According to HSE06+D3, Cd1 Cs2 Te2 (Ibam) has a calculated band gap Eg of 2.98 eV.